Computed values

With HSE06 ΔSCF on r²SCAN geometries, we obtain for an In atom (with a share of the trapped electrons; neighbours O at 2.17, 2.30, 2.33, 2.36 and 2.43 Å; nearest metal Ga at 2.76 Å; 2.96 Å from the defect) at interstitial H (charge -1; as a hydroxyl; nearest metals Zn at 2.5 Å, Ga at 2.8 Å, In at 2.8 Å, In at 3.0 Å and In at 3.0 Å) in amorphous In-Ga-Zn oxide (In:Ga:Zn = 2:1:1) (remark: not checked against measurements; a learned potential made the glass; it may ionize in a larger cell; metals trap two of the electrons, and in HSE06 such forms are almost never as stable as charge +1; without the cell's charged background, about 0.2 eV higher per unit of positive charge) an In 3d core-level binding energy shift relative to the In average in the defect-free film of -0.31 eV.
Calculations on an In atom (with a share of the trapped electrons; neighbours O at 2.08, 2.18 and 2.18 Å; nearest metal In at 2.87 Å; 2.18 Å from the defect) at an O vacancy (charge 0; the missing O was bonded to 3 In and 1 Ga; nearest metals In at 2.2 Å, Ga at 2.2 Å, In at 2.4 Å, In at 2.8 Å and In at 3.0 Å) in amorphous InGaZnO4 of low density (5.53 g/cm³) with HSE06 ΔSCF on r²SCAN geometries (remark: not checked against measurements; a learned potential made the glass) yield an In 3d core-level binding energy shift relative to the In average in the defect-free film of 0.60 eV.
With r²SCAN ΔSCF on HSE06 geometries, we obtain for an In atom (bonded to 5 O at 2.05 to 2.32 Å; 6.9 Å into the amorphous InGaZnO4 from the interface) in a stack of amorphous Al2O3 film on amorphous InGaZnO4 (remark: atoms' shifts narrowly missed their lab check; one small model of the interface) an In 3d core-electron binding energy shift (ΔCEBE), with the a-InGaZnO4 interior average set to zero of -0.03 eV.
With r²SCAN ΔSCF, we obtain for Hf on In's site next to interstitial O in bixbyite In2O3 (Ia-3) (charge -1, on the In site with 6 O at 2.13 to 2.23 Å, atom: In with 7 O at 2.14 to 2.59 Å, 2.1 Å from the defect) (remark: such values missed their lab check, which had only other elements) a ΔEB(In 3d) relative to the same site in the perfect lattice of -0.56 eV, an In 3d XPS chemical shift vs. the mean of all indium sites in the defect-free crystal of -0.55 eV, an In 3d initial-state CLS vs. the equivalent site in defect-free bulk of -0.56 eV and a final-state contribution to the In 3d core-level shift relative to the same site in the perfect crystal of 0.00 eV.
Calculations on an In atom (neighbours O at 2.01, 2.08, 2.23 and 2.31 Å; H at 1.84 Å; nearest metal Ga at 3.10 Å; 1.84 Å from the defect) at an O vacancy holding two H (charge +2; as one H on metal and a hydroxyl; the missing O was bonded to 3 In; nearest metals In at 2.0 Å, In at 2.2 Å, In at 2.2 Å, Ga at 3.0 Å and Zn at 3.1 Å) in amorphous 4:2:3 indium-gallium-zinc oxide with HSE06 ΔSCF on r²SCAN geometries (remark: not checked against measurements; a learned potential made the glass; without the cell's charged background, about 0.2 eV higher per unit of positive charge) yield an In 3d core-level binding energy shift relative to the In average in the defect-free film of 0.46 eV.
Calculations on an In atom (neighbours O at 2.09, 2.12, 2.12, 2.15 and 2.24 Å; nearest metal Zn at 2.95 Å; 2.34 Å from the defect) at an O vacancy (charge +2; the missing O was bonded to 2 In and 2 Zn; nearest metals Zn at 1.9 Å, In at 2.2 Å, In at 2.3 Å, Zn at 2.6 Å and Ga at 3.2 Å) in amorphous 5:1:6 indium-gallium-zinc oxide with HSE06 ΔSCF on r²SCAN geometries (remark: not checked against measurements; a learned potential made the glass; without the cell's charged background, about 0.2 eV higher per unit of positive charge) yield an In 3d core-level binding energy shift relative to the In average in the defect-free film of 0.14 eV.
With HSE06 ΔSCF on r²SCAN geometries, we obtain for an In atom (neighbours O at 2.03, 2.12, 2.14, 2.16, 2.26 and 2.59 Å; nearest metal Ga at 3.24 Å; 2.59 Å from the defect) at interstitial H (charge +1; as a hydroxyl; nearest metals In at 2.5 Å, Ga at 2.5 Å, In at 2.6 Å, Ga at 3.0 Å and Ga at 3.0 Å) in amorphous 1:2:1 indium-gallium-zinc oxide (remark: not checked against measurements; a learned potential made the glass; includes a lasting rearrangement of the glass; without the cell's charged background, about 0.2 eV higher per unit of positive charge) an In 3d core-level binding energy shift relative to the In average in the defect-free film of 0.09 eV.
Calculations on an In atom (with a share of the trapped electrons; neighbours O at 2.15, 2.18, 2.19 and 2.28 Å; nearest metal In at 2.81 Å; 3.21 Å from the defect) at interstitial H (charge -1; as a hydroxyl; nearest metals Ga at 2.3 Å, In at 2.4 Å, In at 2.6 Å, Zn at 2.7 Å and In at 2.7 Å) in amorphous In-Ga-Zn oxide (In:Ga:Zn = 4:1:1) with LAK ΔSCF on r²SCAN geometries (remark: not checked against measurements; a learned potential made the glass; metals trap two of the electrons, and in HSE06 such forms are almost never as stable as charge +1; without the cell's charged background, about 0.2 eV higher per unit of positive charge) yield an In 3d core-level binding energy shift relative to the In average in the defect-free film of -0.28 eV.
With r²SCAN ΔSCF, we obtain for an In atom (neighbours O at 2.11, 2.14, 2.19, 2.19, 2.23 and 2.35 Å; nearest metal Ga at 3.03 Å) in amorphous 5:1:3 indium-gallium-zinc oxide (sample 1, generated by quenching, no defect introduced) (remark: not checked against measurements; a learned potential made the glass) an In 3d core-level binding energy shift relative to the In average in the defect-free film of -0.08 eV.
Calculations on an In atom (with a share of the trapped electrons; neighbours O at 2.21, 2.21, 2.26, 2.30 and 2.37 Å; nearest metal In at 3.22 Å; 1.79 Å from the defect) at an O vacancy (charge 0; the missing O was bonded to 3 In; nearest metals In at 1.7 Å, In at 1.8 Å, In at 2.8 Å, In at 3.3 Å and In at 3.7 Å) in amorphous In-Zn oxide (In:Zn = 2:1) with HSE06 ΔSCF on r²SCAN geometries (remark: not checked against measurements; a learned potential made the glass) yield an In 3d core-level binding energy shift relative to the In average in the defect-free film of 0.02 eV.
Calculations on an In atom (with a share of the trapped electrons; neighbours O at 2.07, 2.08, 2.11 and 2.19 Å; nearest metal In at 3.15 Å; 3.18 Å from the defect) at interstitial H (charge -1; as a hydroxyl; nearest metals In at 2.4 Å, In at 2.7 Å, In at 2.7 Å, In at 2.8 Å and In at 3.0 Å) in a-In-Ga-O (cation ratio In:Ga = 1:2) with r²SCAN ΔSCF (remark: not checked against measurements; a learned potential made the glass; it may ionize in a larger cell; metals trap two of the electrons, and in HSE06 such forms are almost never as stable as charge +1; includes a lasting rearrangement of the glass; without the cell's charged background, about 0.2 eV higher per unit of positive charge) yield an In 3d core-level binding energy shift relative to the In average in the defect-free film of -0.22 eV.
Calculations on an In atom (neighbours O at 2.13, 2.16, 2.19, 2.22 and 2.24 Å; H at 1.94 Å; nearest metal In at 3.18 Å; 1.94 Å from the defect) at an O vacancy holding two H (charge 0; as two H on metals; the missing O was bonded to 3 In and 1 Zn; nearest metals In at 2.1 Å, In at 2.2 Å, Zn at 2.3 Å, In at 3.1 Å and In at 3.2 Å) in amorphous 10:1:1 indium-gallium-zinc oxide with LAK ΔSCF on r²SCAN geometries (remark: not checked against measurements; a learned potential made the glass) yield an In 3d core-level binding energy shift relative to the In average in the defect-free film of -0.25 eV.
Calculations on an In atom (with a share of the trapped electrons; neighbours O at 2.12, 2.16, 2.25, 2.25 and 2.26 Å; nearest metal In at 2.82 Å; 2.38 Å from the defect) at an O vacancy holding one H (charge -1; as H on metal; the missing O was bonded to 3 In and 1 Zn; nearest metals Zn at 1.7 Å, In at 2.1 Å, In at 2.4 Å, In at 2.5 Å and In at 3.5 Å) in amorphous 3:1:2 indium-gallium-zinc oxide with LAK ΔSCF on r²SCAN geometries (remark: not checked against measurements; a learned potential made the glass; it may ionize in a larger cell; metals trap two of the electrons, and in HSE06 such forms are almost never as stable as charge +1; without the cell's charged background, about 0.2 eV higher per unit of positive charge) yield an In 3d core-level binding energy shift relative to the In average in the defect-free film of -0.75 eV.
Calculations on an In atom (neighbours O at 2.02, 2.07, 2.17, 2.22, 2.35 and 2.49 Å; nearest metal In at 3.09 Å; 2.64 Å from the defect) at interstitial H (charge +1; as a hydroxyl; nearest metals Ga at 2.4 Å, In at 2.6 Å, In at 2.9 Å, In at 2.9 Å and In at 3.1 Å) in amorphous In-Ga-Zn oxide (In:Ga:Zn = 3:2:1) with r²SCAN ΔSCF (remark: not checked against measurements; a learned potential made the glass; includes a lasting rearrangement of the glass; without the cell's charged background, about 0.2 eV higher per unit of positive charge) yield an In 3d core-level binding energy shift relative to the In average in the defect-free film of 0.30 eV.
With HSE06 ΔSCF on r²SCAN geometries, we obtain for an In atom (neighbours O at 2.07, 2.10, 2.18, 2.24 and 2.26 Å; nearest metal Ga at 3.08 Å; 3.68 Å from the defect) at interstitial H (charge +1; as a hydroxyl; nearest metals Ga at 2.3 Å, Ga at 2.5 Å, In at 2.7 Å, In at 3.1 Å and In at 3.3 Å) in a-In-Ga-O (cation ratio In:Ga = 2:1) (remark: not checked against measurements; a learned potential made the glass; includes a lasting rearrangement of the glass; without the cell's charged background, about 0.2 eV higher per unit of positive charge) an In 3d core-level binding energy shift relative to the In average in the defect-free film of 0.49 eV.
With HSE06 ΔSCF on r²SCAN geometries, we obtain for an In atom (with a share of the trapped electrons; neighbours O at 2.20, 2.21, 2.24, 2.40 and 2.54 Å; nearest metal Ga at 2.70 Å; 1.65 Å from the defect) at an O vacancy (charge 0; the missing O was bonded to 1 In and 2 Ga; nearest metals Ga at 1.6 Å, In at 1.6 Å, Ga at 2.7 Å, Ga at 3.0 Å and In at 3.2 Å) in a-In-Ga-O (cation ratio In:Ga = 1:1) (remark: not checked against measurements; a learned potential made the glass) an In 3d core-level binding energy shift relative to the In average in the defect-free film of -0.51 eV.
Calculations on an In atom (bonded to 6 O at 2.16 to 2.29 Å; 1.8 Å into the amorphous In3GaZn2O8 from the interface) in a stack of amorphous HfO2 on amorphous In3GaZn2O8 with PBEsol ΔSCF on HSE06 geometries (remark: atoms' shifts narrowly missed their lab check; one small model of the interface) yield an In 3d core-electron binding energy shift (ΔCEBE), with the a-In3GaZn2O8 interior average set to zero of 0.24 eV, an In 3d binding-energy shift in the initial-state approximation, referenced to the mean line inside the amorphous In3GaZn2O8 layer of 0.28 eV and an electronic relaxation contribution to the In 3d BE shift from the average over interior indium atoms of the amorphous In3GaZn2O8 of -0.04 eV.
Calculations on an In atom (neighbours O at 2.03, 2.17, 2.17, 2.22, 2.24 and 2.39 Å; nearest metal Zn at 2.89 Å) in amorphous 2:1:3 indium-gallium-zinc oxide (sample 2, generated by quenching, no defect introduced) with r²SCAN ΔSCF (remark: not checked against measurements; a learned potential made the glass) yield an In 3d core-level binding energy shift relative to the In average in the defect-free film of 0.28 eV.